Calculated properties

C30H34 (space group No. 2) | r2SCAN + SOC | valence-band spin-splitting energy 0.00 meV | spin-splitting parameter α of the valence band 0.00 eV Å | spin-splitting energy ΔE (CB) 0.00 meV | SOC-induced spin-splitting parameter α (conduction band) 0.00 eV Å